Formula & Symmetry & Method & Result \\
\hline
SrCu2O3 & Cmmm & DFT (r2SCAN) & hole effective mass along the a axis 0.47 m₀; b-axis hole effective mass 4.5 m₀; m$_{h}$* (∥ c) 30 m₀ \\
C$_{8}$H$_{8}$N$_{6}$O$_{3}$ & P-1, No. 2 & r2SCAN+rVV10 & effective mass m$_{n}$* for electrons 3° away from the a axis 2.3 m₀; electron mass 7° off the c-axis 4.8 m₀; electron effective mass m* along a direction tilted 4° from the reciprocal axis b* 23 m₀ \\